Computed values

Sc5Zr5Sb6 (Amm2)
functional: DFT-r2SCAN
mean Bader basin volume (Sc): 14.1 Å³
mean Bader basin volume (Zr): 18.1 Å³
mean Bader basin volume (Sb): 33.9 Å³

Cs6Br2Cl3F (C2/m)
functional: r²SCAN+rVV10
mean Bader basin volume (Cs): 39.8 Å³
mean Bader basin volume (Br): 45.5 Å³
mean Bader basin volume (Cl): 39.8 Å³
mean Bader basin volume (F): 22.7 Å³

LaSi3N5 (P212121)
functional: DFT-r2SCAN
mean Bader basin volume (La): 19.3 Å³
mean Bader basin volume (Si): 3.2 Å³
mean Bader basin volume (N): 15.6 Å³

Ca3ScIn4 (P4/mmm)
functional: DFT-r2SCAN
mean Bader basin volume (Ca): 15.4 Å³
mean Bader basin volume (Sc): 13.9 Å³
mean Bader basin volume (In): 38.2 Å³

Na3YSc2S6 (C2/m)
functional: DFT-r2SCAN
mean Bader basin volume (Na): 9.1 Å³
mean Bader basin volume (Y): 14.0 Å³
mean Bader basin volume (Sc): 10.2 Å³
mean Bader basin volume (S): 31.6 Å³

Sr2PaP3 (C2/m)
functional: r²SCAN+rVV10
mean Bader basin volume (Sr): 19.3 Å³
mean Bader basin volume (Pa): 20.8 Å³
mean Bader basin volume (P): 33.4 Å³

Ba2Pd2SbAs (P-6m2)
functional: r²SCAN+rVV10
mean Bader basin volume (Ba): 27.3 Å³
mean Bader basin volume (Pd): 25.6 Å³
mean Bader basin volume (Sb): 32.9 Å³
mean Bader basin volume (As): 28.3 Å³

Nb1 Ru3 Ta2 (P4/mmm)
functional: DFT-r2SCAN
mean Bader basin volume (Ta): 12.8 Å³
mean Bader basin volume (Nb): 15.1 Å³
mean Bader basin volume (Ru): 18.3 Å³

P2 Ru3 V1 (Pmc2<sub>1</sub>)
functional: DFT-r2SCAN
mean Bader basin volume (V): 9.8 Å³
mean Bader basin volume (Ru): 14.4 Å³
mean Bader basin volume (P): 12.9 Å³

Fe1 Si2 Zr6 (P-62m)
functional: DFT-r2SCAN
mean Bader basin volume (Zr): 17.1 Å³
mean Bader basin volume (Fe): 22.2 Å³
mean Bader basin volume (Si): 25.4 Å³

Ga2 In2 Y3 (C2/m)
functional: DFT-r2SCAN
mean Bader basin volume (Y): 18.4 Å³
mean Bader basin volume (In): 34.9 Å³
mean Bader basin volume (Ga): 24.9 Å³

Ag1 Au1 S2 Te2 (P2/c)
functional: r²SCAN+rVV10
mean Bader basin volume (Ag): 21.0 Å³
mean Bader basin volume (Au): 21.8 Å³
mean Bader basin volume (Te): 28.2 Å³
mean Bader basin volume (S): 23.4 Å³